[PBEsol] orthorhombic LaPtNi2Pd2 (Cmmm, #65): N(E) within ~0.4 eV of E_F = 0.962 states/eV per atom, VRH shear modulus G = 69.02 GPa, E_VRH = 181.5 GPa, ΔE_mix vs. Cmmm LaPtPd4 and Cmmm LaPtNi4 = 15.25 meV per atom, ν (Hill average) = 0.315, polycrystalline longitudinal elastic wave velocity v_l = 4.765 km/s
[r2SCAN] monoclinic TaNb2MoGe8 (Pm, #6), Al atom occupying a Ge lattice site (AlGe) (site 1 of 8), substitution level 1/16: length of lattice vector a = 6.480 Å, length of lattice vector b = 3.459 Å, c = 8.919 Å, ⟨d⟩ from the doped site to its 7 NNs = 2.774 Å, change in cell volume per atom = 0.173 %
[HSE06+D3(BJ)] TiTe3 (P-1): calculated energy band gap = 0.00 eV
[vdW-DF-cx] cubic TiRh3 (Pm-3m, #221), Lu atom occupying a Ti lattice site (LuTi), x_Lu = 12.5%: N(E) within ~0.4 eV of E_F = 0.926 states/eV per atom
[r2SCAN+D3(BJ)] rhombohedral K5LiSb2 (R-3m, #166), (10-10) slab, 5.1 Å thin film: E_vac − E_VBM = 1.81 eV
[HSE06] monoclinic bismuth oxyselenide (Bi2O2Se) (C2/c, #15): shortest interatomic distance = 2.151 Å
[PBEsol] trigonal Co2PtNiCu4 (P3m1, #156): heat of formation = 0.11 eV per atom
[r2SCAN] triclinic TaW (P-1, #2), neutral W vacancy (VW) (site 3 of 4), supercell of 32 atoms: mean outward NN displacement Δr around the defect = -0.071 Å, largest displacement magnitude among host-lattice atoms = 0.124 Å